Computed values

[RPA@PBEsol] ZrCo2Al (P4/mmm), P4/mmm order with 67% unlike pairs (remark: doubtful: it includes the strain energy of another functional's geometry): energy relative to the ordered Fm3̄m structure = 122.8 meV per atom
[MN12-SX] MgGeAs2 (P-4m2): calculated band gap Eg = 0.0 eV
[MACE-MPA-0 (machine-learned potential)] Ca₂HfO₄ (I4/mmm): lowest zone-centre optic mode frequency (negative when imaginary) = -122.8 1/cm
[PBEsol] AgSn₂Bi (P2₁/m): electronic density of states near the Fermi level (within about 0.2 eV) = 0.459 states/eV per atom